Task: estimate the HSE06+rVV10 on r2SCAN+rVV10 geometries result for one Bi atom on free-standing monolayer 1H-WS2 with two S vacancies, one in each face and as close as they can be (remark: not checked against measurements).
Answer: trans-sheet penetration energy barrier measured from the as-landed position 4.91 eV

Task: estimate the DFT-r2SCAN result for the Σ29 (423)[11-2] symmetric tilt grain boundary in diamond-cubic Ge (remark: not checked against measurements).
Answer: bulk cleavage energy on the grain boundary planes 2.36 J m-2

Task: estimate the RPBE//rev-vdW-DF2 result for surface-bound CN on the mixed N/Ti-terminated (100) plane of TiN (slab cell with a surface area of 1.07 nm²) (remark: not checked against measurements).
Answer: average formation energy per adsorbate at a coverage of 6.5 nm⁻², relative to gas-phase CH4, NH3 and H2 3.35 eV, average formation energy per adsorbate at a coverage of 8.4 nm⁻², relative to gas-phase CH4, NH3 and H2 3.48 eV, average formation energy per adsorbate at a coverage of 10.2 nm⁻², relative to gas-phase CH4, NH3 and H2 3.82 eV and average formation energy per adsorbate at a coverage of 11.2 nm⁻², relative to gas-phase CH4, NH3 and H2 4.01 eV

Task: estimate the HSE06 ΔSCF on r2SCAN geometries result for an O atom (neighbours Ga at 1.84 Å (which has 4 O), Zn at 1.93 Å (4 O), Zn at 2.05 Å (4 O); 2.95 Å from the defect) at an O vacancy (charge 0; the missing O was bonded to 1 Ga and 3 Zn; nearest metals Zn at 1.7 Å, Zn at 1.8 Å, Ga at 1.8 Å, Zn at 2.6 Å and In at 3.4 Å) in amorphous InGaZnO4 (remark: not checked against measurements; a learned potential made the glass).
Answer: O 1s binding energy relative to the average for oxygen in the defect-free film -0.26 eV

Q: What does r2SCAN+rVV10 give for the etch step (*O)3Si(CH3) + H2O(g) → (*O)3Si(OH) + CH4(g) (H2O replacing CH3) on SiO2 (amorphous, Si-CH3 coverage 4.1 nm⁻²) (at the silicon atom originally bound to oxygen at 1.62, 1.64 and 1.67 Å and to carbon at 1.85 Å, with the 1.85 Å bond being cleaved, 1.45 nm² slab model) (remark: not checked against measurements; one patch of a glass that a learned potential made; one site of one small amorphous model)?
A: The energy of adsorption before reaction (negative = favourable) is -0.38 eV.

Task: estimate the HSE06 ΔSCF on r2SCAN geometries result for the nearest metal to an H on metal at interstitial H (charge -1) in In-Ga-Zn oxide (amorphous, 1:1:2 metal atomic ratio) (remark: not checked against measurements; a learned potential made the glass; some sites include a lasting rearrangement of the glass; most sites probably have a lower form).
Answer: dispersion (1 s.d.) of gallium 2p core-level shifts among the 5 such sites occupied by gallium 0.22 eV and dispersion (1 s.d.) of zinc 2p core-level shifts among the 14 such sites occupied by zinc 0.28 eV

Q: What does rev-vdW-DF2 give for an overlayer of SiF species on the ZrSi2(021) slab terminated by Si atoms (bulk axes c < a < b) (slab cell with a surface area of 0.92 nm²) (remark: not checked against measurements; the surface itself rearranges)?
A: The average formation energy per adsorbate at a coverage of 12.0 nm⁻², relative to gas-phase HF, SiH4 and H2 is -1.19 eV.

Task: estimate the B2GP-PLYP-D3(BJ)//ωB97X-D3(BJ) result for the reaction VBr3(g) + e⁻ → VBr2⁻(g) + Br(g) (remark: not checked against measurements; an electronic state is unsure).
Answer: minimum energy thermochemically required for the reaction at 0 K 1.02 eV

Q: What does HSE06-D3(BJ)//r2SCAN+rVV10 give for the reaction BH3(g) → BH2* + H* (dissociative adsorption) at two bonded surface atoms (bare Ge and bare Ge) on otherwise H-passivated Si(110) surface (in-plane supercell area 1.25 nm²) (remark: not checked against measurements)?
A: The ΔE_ads before reaction (negative if bound) is -1.29 eV and the overall reaction energy, from the separated reactants to the product is -1.54 eV.

Task: estimate the CCSD(T)//ωB97X-D3(BJ) result for the reaction NbF3(g) + e⁻ → NbF2⁻(g) + F(g) (remark: not checked against measurements; a ground state's spin is unsure).
Answer: minimum energy thermochemically required for the reaction at 0 K 4.55 eV

Q: What does transition-state theory on HSE06-D3(BJ)//r2SCAN+rVV10 give for the reaction C4H11O3Si* + H* → C4H10 + H2O3Si* at a full inhibitor layer of butyltrihydroxysilane (bound by Si(nBu)(OH)3 + NH2* → SiC4H11O3* + NH3; 3.4 per nm²) on amorphous Si3N4 with 4.3 NH2 and 4.3 NH per nm² (1.16 nm² cell) (remark: r2SCAN+rVV10 missed its lab check on layers' densities and losses; its edge-sharing tetrahedra may be unusually reactive; one patch of a glass that a learned potential made; the slab has a lower form)?
A: The log10 of the net rate per site in s⁻¹ at 150 °C, ignoring competing reactions is -23.9, the log10 of the net rate per site in s⁻¹ at 250 °C, ignoring competing reactions is -17.0, the log10 of the net rate per site in s⁻¹ at 350 °C, ignoring competing reactions is -12.3 and the log10 of the net rate per site in s⁻¹ at 450 °C, ignoring competing reactions is -8.9.

Q: What does PBEsol on r2SCAN geometries give for aluminum diffusing interstitially in hexagonal zirconium boride ZrB2 (P6/mmm) (remark: not checked against measurements)?
A: The energy of the true interstitial relative to the lowest-energy configuration, in which it occupies a host site is 3.54 eV.